First-principles data

Calculations on the gas-phase dissociation GaCp3⁻ → GaCp2⁻ (rearranged) + Cp with ωB97M-V//ωB97X-D3(BJ) (remark: not checked against measurements) yield a D(0 K) of 0.53 eV.
Calculations on the gas-phase fragmentation of precursor ion [Mo(CO)₅(PH₃)]⁻ (a loose complex) to product ion [Mo(CO)₄(PH₃)]⁻ by neutral loss of CO with ωB97M-V//ωB97X-D3(BJ) (remark: not checked against measurements) yield a D(0 K) of 0.69 eV.
With ωB97M-V//ωB97X-D3(BJ), we obtain for SiH₃(NiPr₂)⁺(g) → SiH₃(g) + NiPr₂⁺(g, rearranged) (remark: not checked against measurements) a D(0 K) of 0.71 eV.
Calculations on the gas-phase dissociation Zr(NMe2)3(O2CH)⁺ → Zr(NMe2)2(O2CH)⁺ + NMe2 with ωB97M-V//ωB97X-D3(BJ) (remark: not checked against measurements) yield a D(0 K) of 2.10 eV.